Computed values

compound	symmetry	case	theory	remark	result
Mo-Ru-Fe compound Mo3RuFe8	P3m1	neutral Mo vacancy (next to 12 Fe and 4 Mo), vs. pure elements, 36 atoms/cell	r2SCAN+rVV10	doubtful: it includes the strain energy of another functional's geometry	formation energy 3.35 eV
Ru-In compound RuIn2	P4/mmm	-	PET-OMAD-S (machine-learned potential)	-	volume 20.8 Å³/atom
Mg-Mo-Rh compound MgMoRh2	P4/mmm	Cd on the Mg site, 1/8 substitution	DFT (r2SCAN)	-	density of states within about 0.4 eV of the Fermi energy 0.634 states/eV per atom
Zr-Cu-Ga compound Zr4CuGa	P4/mcc	-	r2SCAN+rVV10	-	density of states within about 0.4 eV of the Fermi energy 1.129 states/eV per atom